Calculated properties

crystal	space group	case	functional	remark	result
tetragonal barium scandium bismuth nitride Ba₂ScBiN₆	P4/mmm, no. 123	uniaxial strain ε = +2.4% along [110]	r2SCAN+SOC	-	density of states N(E) averaged over approximately E_F ± 0.2 eV 1.061 states/eV per atom; energy difference ΔE with respect to the unstrained lattice 1.468 meV atom⁻¹; uniaxial stress (tension positive) 1.309 GPa
La2CrCu3P4	P-4m2	-	TPSS	doubtful: the run may have ended in a false, metastable or unconverged electronic or spin state	magnetization M 0.0 μ_B/atom
hexagonal PtNi₃SiGe	P6̄m2, no. 187	-	DFT-HSE06	doubtful: it includes the strain energy of another functional's geometry	enthalpy of formation -0.4 eV/atom
NbRh2Fe	P4/mmm	-	rVV10	-	density of states N(E) averaged over approximately E_F ± 0.2 eV 0.985 states/eV per atom; average v_F 2.774 10⁵ m/s; spin polarization around the Fermi energy -63.26 %; largest local spin magnetic moment μ_spin 2.899 μB; magnetocrystalline anisotropy energy (MAE, easy axis positive) 0.035 meV atom⁻¹; volumetric magnetocrystalline anisotropy K_mc (positive for easy axis, negative for easy plane) 0.367 MJ/m³
orthorhombic molybdenum niobium sulfide MoNbS₄	Pmmn, no. 59	-	mBEEF	-	density of states N(E) averaged over approximately E_F ± 0.4 eV 0.474 states/eV per atom
Pb5STe4	R-3m	-	DFT-r2SCAN	doubtful	electron effective mass 0.15 m0
Pd2Se3	R-3m	-	r2SCAN+rVV10	-	cell length a 3.709 angstrom; unit cell dimension c 23.86 angstrom; density 7.882 g/cc; avg. NN distance r_NN 2.526 angstrom; shortest Pd–neighbor distance in the first coordination shell 2.488 angstrom; distance from palladium to the furthest atom in its first coordination sphere 2.678 angstrom
Sc2CoGa	P4/mmm	-	r2SCAN+rVV10	-	density of states N(E) averaged over approximately E_F ± 0.2 eV 0.455 states/eV per atom; average v_F 4.445 10⁵ m/s; spin polarization around the Fermi energy 16.53 %; largest local spin magnetic moment μ_spin 1.459 μB
trigonal RbMoTeO₆	P3̄1m, no. 162	-	DFT-HSE06	-	largest local spin magnetic moment μ_spin 0.597 μB
monoclinic rubidium manganese niobium oxide Rb₂Mn₂Nb₄O₁₃	C2/m, no. 12	-	PBE+U	-	cell length a 17.10 angstrom; b-axis lattice constant 3.954 angstrom; unit cell dimension c 9.716 angstrom; β (conventional cell) 100.8 deg
trigonal lead molybdenum fluoride PbMoF₆	P312, no. 149	-	DFT-r2SCAN	-	largest local spin magnetic moment μ_spin 1.714 μB
Pb3Mg2Se5	R-3m	-1% biaxial strain in the (11-20) plane	DFT-PBEsol	-	atomic volume 25 Å3/atom
MgZnO2	Cm	-	DFT (LDA)	-	atomic volume 12 Å3/atom
monoclinic sodium selenide Na₂Se₅	C2/m, no. 12	-	DFT-r2SCAN	-	harmonic average of the effective mass of holes over crystal directions 0.417 m0
tetragonal Ca₂PH	P4/nmm, no. 129	-	DFT-HSE06	-	density 2.450 g/cc; avg. NN distance r_NN 2.399 angstrom; cell length a 4.346 angstrom; unit cell dimension c 8.046 angstrom; average distance from the P site to its 14 nearest neighbors 3.179 angstrom
ilmenite-type CdSnO₃	-	uniaxial strain ε = +1.2% along [11̄00]	r2SCAN+D3(BJ)-ATM	doubtful	harmonic average of the effective mass of holes over crystal directions 2.834 m0